PET-OMAD-S (machine-learned potential) gives Ir2PbGe (space group No. 26) (remark: doubtful: the cell and its end members may not have kept one structure) an alloy formation enthalpy from the Pnma parent compounds IrGe and IrPb of 100.1 meV atom⁻¹.